Within r2SCAN+rVV10, NbNi5 (Cmmm, No. 65) is found to have a computed band gap of 0.00 eV. Rh3Ge2 (P-3m1, No. 164) was studied in PBEsol+DMFT, where its computed band gap equals 0.00 eV.